Simulation summary

vdW-DF2 gives gamma-H4NI a bulk modulus B0 of 11 GPa. As measured, H4NI (8-coordinate, Pm-3m) has a bulk modulus of 18.8 GPa (8-coordinate polymorph).
rev-vdW-DF2 predicts that GaB5N6 (P-62m) has a bulk modulus B0 of 129 GPa.
PET-MAD-S 1.6 (machine-learned potential) predicts that Cu2Pd4AuSn (Amm2) has a bulk modulus B0 of 138 GPa.
PET-OMat-S (machine-learned potential) gives AuSnSb (P2_13) a bulk modulus B0 of 72 GPa.
MACE-MPA-0 (machine-learned potential) predicts that CoNiPtCu4 (C2/c) has a bulk modulus B0 of 159 GPa.
PET-OMat-S (machine-learned potential) predicts that Li4Al2Ga2Te5Se3 (P1) has a bulk modulus B0 of 30 GPa.
MACE-MPA-0 (machine-learned potential) gives Sr4O3 (P-43m) a bulk modulus B0 of 28 GPa.
DFT-HSE06 predicts that HfPt5Pb2 (I4/mmm) has a bulk modulus B0 of 165 GPa.
DFT-PBEsol predicts that HfNbTi2C4 (Cm) has a bulk modulus B0 of 273 GPa.
DFT-PBEsol predicts that Nb2VCr (Cmmm) has a bulk modulus B0 of 201 GPa.
DFT-PBEsol predicts that CsRbAg6Te2S2 (Cm) has a bulk modulus B0 of 12 GPa.
DFT-PBEsol predicts that HfTiSi (Pnma) has a bulk modulus B0 of 150 GPa.
DFT-PBEsol predicts that K2AgAuS2 (Amm2) has a bulk modulus B0 of 29 GPa.
PET-OMat-S (machine-learned potential) gives Rb2GeClBr3 (Immm) a bulk modulus B0 of 16 GPa.
SevenNet-0 (machine-learned potential) predicts that ordered AlP0.8Sb0.2 (I-4) has a bulk modulus B0 of 84 GPa.
HSEsol gives HfPd5Al (P4/mmm) a bulk modulus B0 of 180 GPa.
EAM (force field) predicts that TaW5 (C2/m) has a bulk modulus B0 of 286 GPa.
DFT-r2SCAN gives Nb2Co3Al (P63/mmc) a bulk modulus B0 of 222 GPa.
DFT-PBEsol predicts that Mg2MnGaN4 (Pmn2_1) has a bulk modulus B0 of 150 GPa.
BEEF-vdW predicts that ordered Si2Se0.5S0.5 (P-1) has a bulk modulus B0 of 27 GPa.
MACE-MPA-0 (machine-learned potential) predicts that Ni2Cu3Al2In3 (Cm) has a bulk modulus B0 of 96 GPa.
DFT-HSE06 predicts that AgAlSiTe2Se2 (C2) has a bulk modulus B0 of 31 GPa.
DFT-PBEsol predicts that Y4RuCu3 (P4/mmm) has a bulk modulus B0 of 86 GPa.
DFT-PBEsol gives ScZrCoSi2 (C2/m) a bulk modulus B0 of 151 GPa.